Task: estimate the v2-sregTM result for L21 TaCo2Al.
Answer: total magnetic moment per atom 0.50 μB/atom
In experiments on it, the saturation moment per atom is 0.375 μB (L2_1).

Task: estimate the WC result for trigonal BaSi2 (P-3m1).
Answer: reflectivity R(λ = 589 nm) 43.47 %, refractive index n (λ = 589 nm) 3.495, optical constant k at λ = 589 nm 2.128, refractive index n (λ = 193 nm) 0.757 and optical constant k at λ = 193 nm 2.185

Task: estimate the r2SCAN result for ordered Mo0.5W0.5IrCo2 (Amm2) (1 + 1 superlattice).
Answer: formation enthalpy -0.07 eV atom⁻¹

Task: estimate the PBEsol+DMFT result for Fe3CoAl2In2 (P4mm) (2 + 2 superlattice).
Answer: max. long-lived d moment (PM state) 1.880 Bohr magnetons, max. d-shell μ_inst 2.297 Bohr magnetons and QP mass enhancement 3.618